r²SCAN+rVV10 predicts that the TaAs(001) [I4$_1$md]/PdS$_2$(001) [Pbca] interface has a shortest interfacial contact distance of 2.35 angstrom and an interface dipole potential of -0.648 eV.

r²SCAN+rVV10 with HSE06 band edges gives P63/mmc Ti2AlC(0001) on Pmc21 AlGaN2(010) [wurtzite (10-10)] (remark: this method failed a lab check: a barrier's change between two metals on one substrate) an electron barrier height of 1.60 eV and a hole barrier height of 2.79 eV.